clean Ru(0001), surface Ru atom (bonded to 2 H and 9 Ru; level with the adsorbate-free surface's top heavy atom) beside reacted SiH3(NEt2) (split into C4H10NSi (on Ru) and 3 × H (on Ru)), coverage 0.99 per nm² | r2SCAN ΔSCF on r2SCAN+rVV10 geometries (remark: its lab check passed, but had no case like this; other products may be lower) | E_B(Ru 3d5/2) (E_F = 0, calibrated to one experimental line): 279.71 eV | ruthenium 3d5/2 core-electron binding energy shift (ΔCEBE) from the same level in the substrate: -0.28 eV | Ru 3d5/2 CLS in the initial-state approximation, relative to the substrate peak: -0.22 eV | Ru 3d5/2 final-state shift vs. the substrate line: -0.06 eV